Computed values

Formula; Space group; Theory; Calculated band gap [eV]
Co₅PbGe; P4/mmm, tetragonal; HSEsol; 0.00
La₂Ir₃CuGa₄; P4̄m2, tetragonal; HSE06; 0.00